{"compound": "TiSi2O6 in non-crystalline form", "system": "reaction Si-O + NH3 → Si-NH2 + H-O of one molecule with one Si-O bond, activated complex, typical bond of 1.6 Å, Si bonded to 4 O, leaving O to 1 Si and 2 Ti at 100° and 151° to it", "method": "r2SCAN+rVV10", "remark": "a learned potential made the glass; other bonds change too; the attacked bond doesn't fully break", "q_Bader(attacked Si) [e]": 3.23, "Bader charge on the leaving O atom [e]": -1.39, "Bader charge of the nitrogen from the molecule [e]": -1.55, "transferred-H Bader charge [e]": 0.55}
{"compound": "amorphous Si-O-C network in which 9% of the atoms are C and none are H (model stoichiometry Si42C10O64)", "system": "reaction Si-O + H2S → Si-SH + H-O of one molecule with one Si-O bond, in the product state for one 1.68 Å bond selected for its low-energy transition state, attacked Si coordinated to 3 O and 1 C, leaving O to 2 Si at 125° to that bond", "method": "r2SCAN+rVV10", "remark": "the glass is a bond-switching model", "q_Bader(attacked Si) [e]": 2.96, "Bader charge on the leaving O atom [e]": -1.48, "Bader charge of the sulfur from the molecule [e]": -0.62, "transferred-H Bader charge [e]": 0.63}
{"compound": "amorphous SiO2 with one OH group to six Si (modelled as Si36O75H6)", "system": "reaction Si-OH + CH3OH → Si-OCH3 + H2O of one molecule with one Si-OH bond, at one 1.61 Å bond picked as typical, with the attacked Si bonded to 4 O, and the leaving O to 1 H and 1 Si at an angle of 122° to the bond, at the transition state", "method": "r2SCAN+rVV10", "remark": "the glass is a bond-switching model; the highest of 2 saddles", "q_Bader(attacked Si) [e]": 3.24, "Bader charge on the leaving O atom [e]": -1.26, "Bader charge of the oxygen from the molecule [e]": -1.38, "transferred-H Bader charge [e]": 0.63}
{"compound": "Si4O5N2 in non-crystalline form", "system": "reaction Si-N + HCl → Si-Cl + H-N of one molecule with one Si-N bond, at one 1.75 Å bond picked for a low transition state, with the attacked Si bonded to 2 O and 2 N, and the leaving N to 3 Si at angles of 115° and 129° to the bond, with the molecule beside it, before it reacts", "method": "r2SCAN+rVV10", "remark": "a learned potential made the glass", "q_Bader(attacked Si) [e]": 3.17, "Bader charge on the leaving N atom [e]": -2.30, "Bader charge of the chlorine from the molecule [e]": -0.36, "transferred-H Bader charge [e]": 0.36}
{"compound": "amorphous Na2Si2O5", "system": "reaction Si-O + HF → Si-F + H-O of one molecule with one Si-O bond, at one 1.58 Å bond picked for a low product, with the attacked Si bonded to 4 O, and the leaving O to 1 Si and 3 Na at angles of 98°, 104° and 114° to the bond, before the molecule comes", "method": "r2SCAN+rVV10", "remark": "a learned potential made the glass", "q_Bader(attacked Si) [e]": 3.18, "Bader charge on the leaving O atom [e]": -1.61}
{"compound": "hydrogenated amorphous silicon, with 10% H (modelled as H12Si108)", "system": "reaction Si-H + HBr → Si-Br + H2 of one molecule with one Si-H bond, at one 1.5 Å bond picked as typical, with the attacked Si bonded to H at 1.50, Si at 2.38, Si at 2.39 and Si at 2.41 Å, and the leaving H to 1 Si, at the transition state", "method": "r2SCAN+rVV10", "remark": "a learned potential made the glass", "q_Bader(attacked Si) [e]": 0.14, "Bader charge on the leaving H atom [e]": -0.09, "Bader charge of the bromine from the molecule [e]": -0.57, "transferred-H Bader charge [e]": -0.04}
{"compound": "glassy SiO2 of low density", "system": "reaction Si-O + NH3 → Si-NH2 + H-O of one molecule with one Si-O bond, one site picked for a low TS, d(Si–O) = 1.63 Å, CN(attacked Si) = 4 O, CN(leaving O) = 2 Si, θ(Si–O–Si) = 125°, pre-reactive complex", "method": "r2SCAN+rVV10", "remark": "the glass is a bond-switching model", "q_Bader(attacked Si) [e]": 3.26, "Bader charge on the leaving O atom [e]": -1.63, "Bader charge of the nitrogen from the molecule [e]": -1.32, "transferred-H Bader charge [e]": 0.46}
{"compound": "SiOCN (amorphous, 11 at% H, model formula Si40O40N18C10H14)", "system": "reaction Si-C + HCl → Si-Cl + H-C of one molecule with one Si-C bond, at one 1.88 Å bond picked as typical, with the attacked Si bonded to 2 O, 1 N and 1 C, and the leaving C to 4 Si at angles of 105°, 111° and 122° to the bond, before the molecule comes", "method": "r2SCAN+rVV10", "remark": "the glass is a bond-switching model", "q_Bader(attacked Si) [e]": 3.06, "Bader charge on the leaving C atom [e]": -2.73}